{"formula": "In-Ga-Zn oxide (amorphous, 3:1:1 metal atomic ratio)", "case": "O atom (bonded to 1 In and 3 Zn at 2.01 to 2.13 Å), non-defective cell, melt-quench realization 8", "xc": "HSE06 on r²SCAN geometries", "remark": "such values missed their lab check; a learned potential made the glass", "quadrupole coupling C_Q of ¹⁷O [MHz]": 3.85}
{"formula": "α-quartz SiO2", "sg": "P3221", "case": "Tc on Si's site, charge +1, spin 1, about C2 symmetry, nucleus: O with 2 Si at 1.60 to 1.62 Å, 3.98 Å from the atom with the most spin, mean of 2 alike", "xc": "PBEsol on HSE06 geometries", "isotropic ¹⁷O hyperfine coupling a [MHz]": -0.45, "axial ¹⁷O hyperfine coupling b (A∥ = a + 2b) [MHz]": -0.50, "quadrupole coupling eQVzz/h of ¹⁷O [MHz]": -5.12, "net spin on the atom (in its Voronoi cell) [electrons]": 0.005}
{"formula": "aqueous cleavage of the Ge-Ge bond of GeH2-Ge on an edge of a ten-atom cage cut from germanium and capped with H, as on a (100) face (a cluster model of germanium) by HF2⁻", "case": "microsolvated by 3 additional H2O, c(etchant) = 1 mol/L, direct path without an adduct", "xc": "ωB97M-V/SMD//B3LYP-D4", "remark": "this method missed its lab check; no saddle was found, so a constrained structure stands in for it", "electronic energy of the first transition state relative to the separated reactants (Ge-F forms, Ge-Ge breaks and 2 H transfers) [kJ/mol]": 80.4}
{"formula": "otherwise H-saturated Si(110)", "case": "reaction Si3H8(g) → SiH(SiH3)2* + H* (dissociative adsorption) at two top atoms that face each other across a trough (bare Si and bare Si), 1.25 nm² surface cell", "xc": "r²SCAN+rVV10", "remark": "this method missed its lab check on barriers; the saddle may be that of another motion", "activation barrier (from the adsorbed state) [eV]": 0.02, "transition-state energy (relative to the separated reactants) [eV]": -0.32, "reverse barrier [eV]": 2.26, "overall barrier (largest rise from any state to a later one) [eV]": 0.02}
{"formula": "Ru(0001), with a quarter layer of O in hcp hollows (2×2)", "case": "band of the C-C stretch of CH3 bonded to C (mixed with the skeletal bend at C bonded to three C and Pt; skeletal bend at Pt bonded to seven C and two Ru; one mode per cell) at the reacting site after the step Pt(MeCp)Me3 → Pt(MeCp)Me2* + Me*, 1.0 nm² cell", "xc": "rev-vdW-DF2", "remark": "such values missed their lab check in r2SCAN+rVV10; the product may have lower forms", "harmonic wavenumber [cm-1]": 619}
{"formula": "alpha-CaF2", "case": "potassium interstitial", "xc": "DD-RSH-CAM", "remark": "the guest may have taken a host atom's site; this charge state isn't settled", "distance from the K atom to its nearest neighbour, F (charge -1) [Å]": 2.39}
{"formula": "dissociation of adsorbed SiI3 into adsorbed SiI2 and I on the Si/Ti-terminated Ti5Si3(0001) surface", "xc": "optB88-vdW//rev-vdW-DF2", "remark": "not checked against measurements; the program warned about an electronic state", "reaction energy (each species adsorbed separately) [eV]": -1.46}
{"formula": "wurtzite AlN", "case": "substitutional chromium impurity at the aluminum site, overall spin moment 3 μB when the defect charge is 0, 4 μB when it is -1", "xc": "DD-r²SCAN", "remark": "such values missed their lab check", "emission width at 0 K (electron capture at charge 0) [eV]": 0.62, "emission width at 0 K (hole capture at charge -1) [eV]": 0.60}
{"formula": "one Pd atom on free-standing monolayer 1H-MoS2 with one S vacancy in the upper face, at 6% biaxial tension", "xc": "r²SCAN+rVV10", "remark": "not checked against measurements; from below, a trap on the path costs more to leave", "barrier to pass through the sheet from where it lands (from above) [eV]": 2.02, "barrier to pass through the sheet from where it lands (from below) [eV]": 0.51}
{"formula": "monoclinic ZrO2", "case": "interstitial vanadium diffusion, path: the lowest for long-range travel along one line, charge +2", "xc": "HSE06", "remark": "a rival form or path lies close; not checked against measurements", "migration volume (positive if pressure raises the barrier) [Å³]": 8.8}
{"formula": "In-Ga-Zn oxide (amorphous, 2:3:1 metal atomic ratio)", "case": "O vacancy with one H 3.4 Å away (charge 0; as H on metal; the missing O was bonded to 2 In and 2 Ga; the metals nearest to the vacant site are In at 2.2 Å, In at 2.3 Å, Zn at 2.4 Å, In at 2.7 Å and Ga at 3.2 Å)", "xc": "r2SCAN", "remark": "not checked against measurements; a learned potential made the glass; this form is never the stable one in HSE06", "standard deviation of the whole ESR pattern from In, Ga and H hyperfine splittings [mT]": 307.3, "standard deviation of the whole ESR pattern from In, Ga and H hyperfine splittings (without the nucleus that adds most) [mT]": 154.8, "participation ratio of the spin (as a share of a cell of about 170 atoms)": 0.064}
{"formula": "wurtzite GaN", "case": "substitutional lithium impurity at the gallium site paired with a substitutional boron impurity at the gallium site, defect charge -2, C1 point symmetry", "xc": "HSE06 at r²SCAN's lattice", "remark": "further local modes may be missing", "bond length B-N (the shortest at the defect) [Å]": 1.558}